## the reaction CH3C(C)CHC(C)CH* → CH3C(C)CHC(C)C* + H* on Ru(0001)
harmonic transition-state theory on optB88-vdW//rev-vdW-DF2 results
remark: the same calculation in rev-vdW-DF2 missed its lab check on barriers
log10 of the forward rate constant in s⁻¹ at 200 °C: 7.5
log10 of the forward rate constant in s⁻¹ at 300 °C: 8.5
log10 of the forward rate constant in s⁻¹ at 400 °C: 9.2
log₁₀(k_−1/s⁻¹), reverse step, per site with θ = 1 for each reacting adsorbate, T = 300 °C: 8.2

## the gas-phase protolysis WOCl4 + (CH3)3CNH2 → WO((CH3)3CNH)Cl3 + HCl
ωB97M-V//ωB97X-D3(BJ) results
Eckart κ(T) for the highest transition state at T = 100 °C: 1.1
Eckart κ(T) for the highest transition state at T = 200 °C: 1.1
Eckart κ(T) for the highest transition state at T = 300 °C: 1.1
Eckart κ(T) for the highest transition state at T = 400 °C: 1

## Si0.5Ge0.5(100)-(2×1), one H on each dimer atom, with 0.8 H nm⁻² subsequently substituted by Cl, reaction H(surface) + 1/2 Cl2(g) → Cl(surface) + 1/2 H2(g), 1.23 nm² supercell
RPBE//r²SCAN+rVV10 results
remark: r2SCAN+rVV10 missed its lab check on metals; one random arrangement of the alloy
integral reaction energy at this coverage, averaged from zero coverage: -1.57 eV

## (100)-oriented silicon (2x1 reconstruction, each dimer atom passivated by one hydrogen atom), ordered monolayer of the alkyne C14H26 (Si-H* + R-C≡CH → Si-CH=CHR*, R = dodecyl), surface density 3.38 molecules per nm², 2 in each cell
BEEF-vdW on rev-vdW-DF2 geometries results
remark: not checked against measurements
energy change per molecule on reaction of the gas with the uncoated surface (negative if energy is released): -2.44 eV

## an extra Cu atom in amorphous Ta4N5, relaxed from the largest voids, mean over sites
RPBE on r²SCAN geometries results
remark: the same calculation in r2SCAN missed its lab check; a learned potential made the glass; the glass settled further at some sites; single hops understate the barrier to diffusion
migration barrier of the lowest-energy single hop, relative to its starting site: 1.07 eV
solution energy at the saddle point of the lowest-barrier hop, relative to bulk Cu: 2.21 eV

## C (Fd-3m, cubic), uniaxial strain ⊥ (110), zero transverse strain
r2SCAN results
remark: past the first instability in r2SCAN
volume strain εV in tension at ε = 21%: 21.0 %
volume strain εV in tension at ε = 24%: 24.0 %
volume strain εV in tension at ε = 27%: 27.0 %
volume strain εV in tension at ε = 30%: 30.0 %

## SiGe (F-43m) with Sb on 3.7% of the Si sites (8.7×10²⁰ cm⁻³), ordered alloy, periodic array of neutral dopants, at the undoped r2SCAN lattice, no spin-orbit coupling
LAK on r²SCAN geometries results
remark: the same calculation in HSE06 missed its lab check
optical mass for the same number of electrons added to the frozen bands of the undoped host: 0.385 m_0
unscreened free-carrier plasma energy from rigid filling of the undoped host's conduction bands to the same electron concentration: 1.76 eV

## antipolar orthorhombic (Pbca) ZrO2 with Sr on 3.12% of the cation sites and compensating vacancies on 1.56% of the O sites, clamped to the polar phase's (001) plane at 0% biaxial strain, in its own lowest orientation, one quasi-random Zr31SrO63 cell
LDA results
remark: not checked against measurements
shortest cell edge in the pseudocubic setting: 5.021 Å
intermediate pseudocubic lattice parameter: 5.045 Å
longest pseudocubic lattice parameter: 5.222 Å